First-principles data

Q: What does rev-vdW-DF2 give for TiMoSe3Te (P3m1)?
A: The K0 is 43 GPa.

Task: estimate the HISS result for ZnCdAl₂Ga₂O₈ (C2/m, #12).
Answer: K0 216 GPa

Task: estimate the DFT (PBEsol) result for Hf₂Nb₂N₃ (Imm2, #44).
Answer: K0 262 GPa

Task: estimate the DFT (PBEsol) result for Ta₃VRh₄ (I4/mmm, #139).
Answer: K0 259 GPa